First-principles data

monoclinic (P21/c) ZrO2 with Y on 12.5% of the cation sites and compensating vacancies on 3.12% of the O sites, clamped to the polar phase's (111) plane at +2% biaxial strain, in its own lowest orientation, one quasi-random Zr28Y4O62 cell by r²SCAN (remark: not checked against measurements; the polar phase is strongly distorted; a more distorted form of the stress-free polar phase is lower) → energy relative to the polar Pca21 film -11.1 meV per formula unit
O-deficient, Y-doped monoclinic HfO2 (P21/c), 6.25% of cation sites holding Y and 1.56% of O sites empty for charge neutrality, ε_xx = ε_yy = -3% referred to the polar phase's (001) plane, this phase's own lowest-energy orientation, one SQS realization, Hf30Y2O63 by HSE06 on r2SCAN+rVV10 geometries (remark: not checked against measurements) → energy relative to the polar Pca21 film -42.6 meV per formula unit
gadolinium-doped tetragonal HfO2 (space group P42/nmc) with Gd on 6.25% of its cation sites and compensating vacancies on 1.56% of its O sites, ε_xx = ε_yy = +3% referred to the polar phase's (111) plane, this phase's own lowest-energy orientation, one SQS realization, Hf30Gd2O63 by DFT-LDA (remark: the same calculation in r2SCAN+rVV10 missed its lab check; the tetragonal cell is distorted, and is tetragonal only on average) → energy relative to the polar Pca21 film -15.9 meV per formula unit
orthorhombic antipolar Hf0.5Zr0.5O2 (space group No. 61, Pbca) containing zinc on 3.12% of its cation sites and charge-balancing oxygen vacancies on 1.56% of its O sites, ε_xx = ε_yy = -2% referred to the polar phase's (001) plane, this phase's own lowest-energy orientation, one SQS realization, Zr16Hf15ZnO63 by DFT-LDA (remark: not checked against measurements) → energy relative to the polar Pca21 film -42.5 meV per formula unit